Task: estimate the r2SCAN meta-GGA result for ReRh2 in Cmcm, No. 63 (at 5 GPa).
Answer: V/N 13.7 Å^3/atom

Q: What does DFT (PBEsol) give for ordered MnS0.5Te0.5 in Pmn21, No. 31 (at 1.5 GPa)?
A: The V/N is 23.6 Å^3/atom.

Q: What does HISS give for CrB-type VB (-2.4% uniaxial strain along [010], other dimensions held) (remark: without LO-TO splitting)?
A: The highest phonon wavenumber at q = 0 (without LO–TO splitting) is 822 cm^-1.

Task: estimate the optB88-vdW result for Ac3LuO6 in Cm (remark: doubtful: it includes the strain energy of another functional's geometry).
Answer: mixing energy relative to Ac2O3 and Lu2O3 in the P-3m1 structure 49.45 meV/atom